{"compound": "CuAuSe2S2", "space_group": "P21/m", "system": "at 600 K", "method": "r2SCAN meta-GGA", "cutoff frequency for 50% of the phonon heat transport [1/cm]": 34, "cutoff frequency for 90% of the phonon heat transport [1/cm]": 72}